Simulation summary

At the r2SCAN+rVV10 level, a free-standing (101) slab of tetragonal (P42/nmc) ZrO2 with 5 cation layers (3.6 × 3.6 × 5.2 Å cell setting, surface peroxide formed by adding 1 O per face per 45 Å² cell) (remark: not checked against measurements; rough) shows a ΔE(S→T) of 3.3 eV.

According to r2SCAN+rVV10, a free-standing (011) slab of polar orthorhombic (Pca21) HfO2 with 8 cation layers (c is the polar axis, O adatoms bound as peroxide, 1 per 37 Å² on each surface) (remark: not checked against measurements; only metastable; rough) has a ΔE(S→T) of 3.6 eV.